- CaBaH4 (Pmc2_1), temperature: 800: PET-MAD, by heating in classical dynamics onset temperature of the first change in average crystal symmetry in MD heating runs using a universal machine-learning potential 75 K